Computed values

crystal & space group & system & method & remark & result & expt. \\
\hline
wurtzite gallium(III) nitride & - & - & vdW-DF-cx & - & calculated minimum direct energy gap 1.780 eV & band gap = 3.4 eV (wurtzite, at Γ) \\
InAl5P3As3 & Pm, no. 6 & - & PBE0 & - & calculated band gap E_g 2.69 eV & - \\
B2 rhodium aluminide & - & Ga on the Rh site (Ga_Rh), on 1 of 16 sublattice sites & LDA & doubtful: it includes the strain energy of another functional's geometry & substitution energy E_sub 3.01 eV & - \\
L12 NiPt3 & - & - & LDA & not the ground state & magnetic moment per atom 0.32 μB per atom & - \\
VTi4CN4 & Immm, no. 71 & - & PET-MAD-S 1.6 (machine-learned potential) & - & V/N 9.5 Å³/atom & - \\
Ti3CN2 & P-3m1 & (10-10) surface, 5.2 Å film & PET-OMat-S (machine-learned potential) & - & γ_surf 3.00 J m-2 & - \\
Ti4NbN5 & I4/m & (100) surface, 6.8 Å film & PBE & - & mean NN distance 2.003 Å; slab thickness between the outermost nuclei 6.014 Å; shortest interatomic distance d_min 1.922 Å & - \\
NbTi5(010) slab & Cm, no. 8 & thickness t = 5.7 Å & r2SCAN & - & γ_surf 2.07 J m-2 & - \\
O3-potassium chromium disulfide & - & neutral vacancy on the S sublattice (V_S), simulation box of 28 atoms & optB88-vdW & - & calculated maximum gap around the Fermi energy 0.619 eV; calculated energy gap between occupied and unoccupied states 0.000 eV & - \\
ZnSiN2 (zinc silicon nitride) & R3m, no. 160 & (11-20) facet, thickness t = 6.1 Å & optB88-vdW & - & CBM depth below vacuum 4.18 eV & - \\
FeCo(10-10) slab & R-3m, no. 166 & thickness t = 4.3 Å & PBE & - & calculated band gap E_g 0.00 eV & bulk FeCo (phase not stated): band gap = 0 eV (metallic, no gap) \\
VTaN & P4/nmm, no. 129 & neutral vanadium antisite on the Ta site, simulation box of 24 atoms & SCAN & - & average DOS within approximately ±0.4 eV of the Fermi level 0.493 states/eV per atom & - \\
In3AlSb3N & R3m, no. 160 & - & LDA & - & V/N 26.4 Å³/atom & - \\
TiZrHf2Te8 & P2/m, no. 10 & - & optB88-vdW & doubtful: the average over energy may be far from the value at the Fermi level itself, and can even change the other way & average DOS within approximately ±0.4 eV of the Fermi level 0.334 states/eV per atom & - \\
W2Mo2S7Se & Pm & neutral W-on-Mo antisite (next to 6 S), 24-atom cell, from the pure elements & PBE & doubtful: it includes the strain energy of another functional's geometry & formation enthalpy 0.15 eV & - \\
Ta2HfC3(10-10) slab & P-3m1, no. 164 & thickness t = 5.5 Å & MACE-MPA-0 (machine-learned potential) & - & γ_surf 3.39 J m-2 & - \\